Computed values

Formula & Symmetry & Method & Remark & Result \\
\hline
AlGaN2 & P4/nmm & r2SCAN & - & cell parameter a 2.921 Å; c-axis lattice parameter 8.288 Å; mass density 5.858 g cm⁻³; mean NN distance 2.026 Å; smallest first-neighbour distance of nitrogen 1.994 Å; longest N bond length in the first coordination shell 2.157 Å \\
BaPdO3 & P63/mmc & vdW-DF-C09 & - & V/N 14.4 Å^3/atom \\
SnCu2Ca & R-3m & LDA (VWN)+SOC & doubtful & Fermi velocity averaged over the Fermi surface 7.909 10⁵ m/s \\
PtCa4 & Pm-3m & r2SCAN & without LO-TO splitting & highest Γ-point phonon frequency 216 cm⁻¹ \\